DFT results

thermal ALD of NiSi on Ni/Si-terminated NiSi(111) from Ni(dmap)2, then SiH3Cl, doses: 10 Pa for 2 s then 100 Pa for 10 s, with 5 s purges, dmap: 1-dimethylamino-2-propoxide; a mean-field microkinetic model on r2SCAN+rVV10//rev-vdW-DF2 (worse than guessing on published processes) (remark: this model missed its lab check; the precursor already loosens a ligand as it lands; the model has no sink for the precursor's carbon, so any that stays limits growth; saturation is unsure, as dense layers rebuild the surface; no growth of NiSi, with solid SiO2 favoured; that may be false, as this functional puts deposition too far uphill; not yet steady); net Ni growth per cycle (400 °C) 0.0060 atoms/nm²; net Si growth per cycle (400 °C) 0.012 atoms/nm²
thermal atomic layer deposition of NiSi2 from NiCl2, followed by Si2Cl6 and then H2, on the Si-terminated NiSi2(111) surface, doses: 10 Pa for 2 s then 100 Pa for 10 s then 100 Pa for 10 s, with 5 s purges; a mean-field microkinetic model on r2SCAN+rVV10//rev-vdW-DF2 (worse than guessing on published processes) (remark: this model missed its lab check; growth from the precursor alone may be false; some by-products' volatility is assumed; saturation is unsure, as dense layers rebuild the surface; no growth of NiSi2; that may be false, as this functional puts deposition too far uphill; not yet steady); net Ni growth per cycle (100 °C) 0.040 atoms/nm²; net Si growth per cycle (100 °C) -0.016 atoms/nm²
Ni2Si thermal ALD recipe (substrate: Ni-terminated δ-Ni2Si(100), axis convention: b < a < c, pulse order: NiCl2, SiH4, H2), doses: 10 Pa for 2 s then 100 Pa for 10 s then 100 Pa for 10 s, with 5 s purges; a mean-field microkinetic model on r2SCAN+rVV10//rev-vdW-DF2 (worse than guessing on published processes) (remark: this model missed its lab check; growth from the precursor alone may be false; some by-products' volatility is assumed; saturation is unsure, as dense layers rebuild the surface; unlimited, CVD-like growth from an endless supply of gas, off the film's composition, with solid NiCl2 favoured; the amount may depend on the film's assumed reach); net Ni growth per cycle (300 °C) 51 atoms/nm²; net Si growth per cycle (300 °C) 100 atoms/nm²